Calculated properties

1. Pt5NiSi3 (Amm2), (010) surface, 22.5 Å film: DFT (r2SCAN) (remark: doubtful: it includes the strain energy of another functional's geometry) surface energy per unit area 1.5 J m-2
2. PbBi (P4/mmm), (110) surface, 10.0 Å film: PW91 (remark: doubtful: it includes the strain energy of another functional's geometry) surface energy per unit area 0.3 J m-2
3. Ti3CN2 (Immm), (001) surface, 9.0 Å film: PET-OMAD-S (machine-learned potential) surface energy per unit area 2.8 J m-2
4. rhombohedral Sb (0001), 11.1 Å thick film: PET-MAD-S 1.6 (machine-learned potential) surface energy per unit area 0.2 J m-2
5. SrCaCd4Sb4 (C2/m), (010) surface, 7.0 Å film: DFT-PBEsol surface energy per unit area 0.6 J m-2
6. beta-Si3N4 (0001), 5.8 Å thick film: DFT-PBEsol surface energy per unit area 2.8 J m-2 [experiment: Si3N4 (phase not stated): mean surface energy = 1.8 J/m² (clean powder)]
7. cotunnite-type SrH2 (001), 7.2 Å thick film: RPBE (remark: doubtful: it includes the strain energy of another functional's geometry) surface energy per unit area 0.4 J m-2
8. Al6P3Sb2As (100) (No. 5), 6.1 Å thick film: DFT-PBEsol (remark: doubtful: it includes the strain energy of another functional's geometry) surface energy per unit area 0.8 J m-2
9. SiAl2 (P-3m1), (10-10) surface, 12.3 Å film: PW91 surface energy per unit area 0.8 J m-2
10. Ga2AlB2P5 (11-20) (No. 160), 7.2 Å thick film: DFT (r2SCAN) (remark: doubtful: it includes the strain energy of another functional's geometry) surface energy per unit area 0.7 J m-2
11. scrutinyite-type SnO2 (010), 11.7 Å thick film: revPBE+D3(BJ) (remark: doubtful: it includes the strain energy of another functional's geometry) surface energy per unit area 1.7 J m-2
12. WMoN (R3m), (11-20) surface, 7.2 Å film: DFT (r2SCAN) (remark: doubtful: it includes the strain energy of another functional's geometry) surface energy per unit area 3.1 J m-2
13. geikielite (MgTiO3) (No. 148), (0001) surface, 4.6 Å thick film: SevenNet-l3i5 (machine-learned potential) surface energy per unit area 1.0 J m-2
14. PdNiSi2 (001) (No. 11), 5.9 Å thick film: DFT-PBE surface energy per unit area 1.6 J m-2
15. MgZn3O4 (010) (No. 8), 8.1 Å thick film: rigid-ion Morse (force field) surface energy per unit area 1.3 J m-2
16. In (001) (No. 229), 11.2 Å thick film: r²SCAN+rVV10 surface energy per unit area 0.6 J m-2 [experiment: In (phase not stated): mean surface energy = 0.674 J/m² (high temperature, printed temperature unit doubtful)]
17. IrO2 (100) (No. 136), 11.2 Å thick film: MACE-MPA-0 (machine-learned potential) surface energy per unit area 1.8 J m-2
18. LaCuOS (100) (No. 129), 8.0 Å thick film: r²SCAN+D4 (remark: doubtful: it includes the strain energy of another functional's geometry) surface energy per unit area 1.0 J m-2
19. PNbS4 (100) (No. 82), 14.1 Å thick film: DFT-PBEsol (remark: doubtful: the cells may differ in a second way, such as a distortion that only some of them made, so their differences needn't come from the stated change) surface energy per unit area -0.1 J m-2
20. ordoñezite (ZnSb2O6), (001) surface, 14.0 Å thick film: DFT-PBEsol surface energy per unit area 2.1 J m-2
21. galena (PbS), (001) surface, 11.9 Å thick film: DFT (LDA) (remark: doubtful: it includes the strain energy of another functional's geometry) surface energy per unit area 0.3 J m-2
22. YPb2VO6 (010) (No. 38), 6.2 Å thick film: vdW-DF (remark: doubtful: it includes the strain energy of another functional's geometry) surface energy per unit area 0.6 J m-2
23. hcp Cd (10-10), 7.6 Å thick film: WC (remark: doubtful: it includes the strain energy of another functional's geometry) surface energy per unit area 0.5 J m-2 [experiment: Cd (phase not stated): mean surface energy = 0.675 J/m² (563 to 573 K)]
24. BaAg2TiSe4 (010) (No. 23), 7.5 Å thick film: DFT-PBEsol surface energy per unit area 0.2 J m-2
25. FePtNi2 (11-20) (No. 187), 6.6 Å thick film: EAM (force field) surface energy per unit area 2.2 J m-2
26. Pb2SSe (100) (No. 31), 8.6 Å thick film: DFT (LDA) (remark: doubtful: it includes the strain energy of another functional's geometry) surface energy per unit area 0.4 J m-2
27. D019 WCo3 (0001) (No. 194), 8.2 Å thick film: MACE-MPA-0 (machine-learned potential) surface energy per unit area 2.6 J m-2
28. Ni2SiGe (010) (No. 26), 5.8 Å thick film: DFT-PBE surface energy per unit area 1.9 J m-2
29. TiSiO4 (100) (No. 65), 6.2 Å thick film: DFT-PBE (remark: doubtful: it includes the strain energy of another functional's geometry) surface energy per unit area 0.3 J m-2
30. hcp Au (0001) (No. 194), 17.0 Å thick film: DFT-PBE (remark: doubtful: it includes the strain energy of another functional's geometry) surface energy per unit area 0.6 J m-2 [experiment: Au (Fm-3m): mean surface energy = 1.41 J/m² (near melting point)]
31. ScAlO3 (11-20) (No. 148), 5.0 Å thick film: DFT (LDA) surface energy per unit area 1.7 J m-2
32. fluorite-type CoSi2 (110) (No. 225), 5.6 Å thick film: DFT-PBE (remark: doubtful: it includes the strain energy of another functional's geometry) surface energy per unit area 1.7 J m-2